Calculated properties

Calculations on MoCu in #166 with optB88-vdW (remark: doubtful: it includes the strain energy of another functional's geometry) yield an energy relative to the Pmma structure of 101.0 meV/atom.

Calculations on TaRh in #11 with DFT (LDA) (remark: doubtful: it includes the strain energy of another functional's geometry) yield an energy relative to the Pmma structure of 12.63 meV/atom.

Calculations on MoAg in R-3m with hybrid DFT (HSE06) (remark: doubtful: it includes the strain energy of another functional's geometry) yield an energy relative to the Pmma structure of 13.76 meV/atom.

With RPA@PBEsol, we obtain for CrRh in #166 (remark: not the ground state; doubtful: it includes the strain energy of another functional's geometry) an energy relative to the Pmma structure of 135.4 meV/atom.

Calculations on B2 TiPt in Pm-3m with RPA@r2SCAN yield an energy relative to the Pmma structure of 167.3 meV/atom.

Calculations on NiIn5 in I4/mcm with hybrid DFT (HSE06) (remark: doubtful: it includes the strain energy of another functional's geometry) yield an energy relative to the Pmma structure of 22.38 meV/atom.

Calculations on Ti2AuAg in #25 with SCAN+rVV10 (remark: doubtful: it includes the strain energy of another functional's geometry) yield an energy relative to the Pmma structure of 17.03 meV/atom.

Calculations on FeMn in #166 with MACE-MPA-0 (machine-learned potential) (remark: not the ground state) yield an energy relative to the Pmma structure of 72.51 meV/atom.

With WC, we obtain for YPd2Zn in #194 (remark: doubtful: it includes the strain energy of another functional's geometry) an energy relative to the Pmma structure of -124.1 meV/atom.